First-principles data

HCOOH(ads) → CHOH(ads) + O(ads) on Mo(110) at a Cl precoverage of 5.3 nm⁻² (slab area 1.12 × 10⁻¹⁴ cm² per cell) was studied in r²SCAN+rVV10//rev-vdW-DF2 (remark: the same calculation in rev-vdW-DF2 missed its lab check on clean surfaces' barriers; the barrier may be too high, as the path starts above the reactants' lowest state; the layer rearranges into a higher form than its reference, and a lower one may exist; any barrier to entering the layer is left out), where its apparent activation energy relative to the gas-phase reactant equals -0.82 eV.

O₂_ad → 2 O_ad on Rh(111) with a preadsorbed O layer of 9.9 atoms nm⁻² (slab area 1.01 × 10⁻¹⁴ cm² per cell) was studied in r²SCAN+rVV10//rev-vdW-DF2 (remark: the same calculation in rev-vdW-DF2 missed its lab check on clean surfaces' barriers; the layer rearranges into a higher form than its reference, and a lower one may exist; the search may have missed a lower arrangement of the layer; any barrier to entering the layer is left out; the slab's lower magnetic state isn't used), where its apparent activation energy relative to the gas-phase reactant equals 0.33 eV.

the reaction HCOOH* → CHOH* + O* on Ru(0001) precovered with 1.3 (EtCp) per nm² (1.59 nm² cell) was studied in RPBE//rev-vdW-DF2 (remark: any barrier to entering the layer is left out), where its apparent activation energy relative to the gas-phase reactant equals 0.90 eV.